Calculated properties

compound & space group & case & theory & formation energy [eV per atom] & expt. \\
\hline
LaRhBi & Pnma & - & r²SCAN & -0.86 & - \\
barium strontium vanadium oxide (BaSr2V2O8) & R-3m & - & r²SCAN & -3.13 & - \\
LiCo4Be2B & I4/mmm & - & r²SCAN & 0.03 & - \\
silver cobalt fluoride (AgCoF3) & P-1 & - & r2SCAN+U & -1.85 & - \\
C14 Laves phase TiFe2 & P63/mmc & no spin & r²SCAN & 0.12 & TiFe2 (P63/mmc): formation enthalpy -87.446 kJ/mol (298 K) \\
Ba2Fe2O5 (dibarium ferrite) & R-3m & - & r²SCAN & -2.27 & - \\
Ta2Mn3Ni intermetallic & P4/mmm & - & r²SCAN & -0.10 & - \\
cobalt vanadium antimonide (Co2VSb) & Fm-3m & - & r²SCAN & -0.04 & - \\
MgAgSb (magnesium silver antimonide) & I-4c2 & - & r²SCAN & -0.26 & - \\
rubidium nickel phosphide (Rb2NiP2) & Cmcm & - & r2SCAN+rVV10 & -0.33 & - \\
Sb2O3 (antimony sesquioxide) & Iba2 & - & r²SCAN & -1.38 & Sb4O6 (cubic, Fd-3m): formation enthalpy -1440.6 kJ/mol (298 K) \\
NiPtAl4 intermetallic & I41/amd & - & r²SCAN & -0.70 & - \\